Calculated properties

Crystal	Symmetry	Case	Functional	Remark	Result
C3Br5AuClN	P2_1/m	-	MS-B86bl	doubtful: the cell's symmetry or starting geometry may have kept it from a lower structure	theoretical Eg (direct) 3.080 eV
Bi2TeO6	Cmce	-	DFT-HSE06	-	theoretical Eg (direct) 2.812 eV; median energy of optical transitions 8.288 eV
POCl3	Pmn21	at 3 GPa	B3LYP	-	theoretical Eg (direct) 6.751 eV; median energy of optical transitions 12.39 eV
K3Ag3SbAs	R3m	at 1.5 GPa	rVV10	-	theoretical Eg (direct) 0.985 eV
C10H6S2	P-1	under 2 GPa pressure	M05-2X	-	theoretical Eg (direct) 5.468 eV
ScBiO4	Cmmm	at 6 GPa	DFT-HSE06	-	theoretical Eg (direct) 2.145 eV; hole effective mass (harmonic mean over directions) 1.536 m₀
Au2TiF6	P-31m	-	rMS-RPBEl	-	theoretical Eg (direct) 1.051 eV
InAl6Sb7	R3	lattice fixed to that of InGa6Sb7	DFT-PBEsol	-	theoretical Eg (direct) 1.332 eV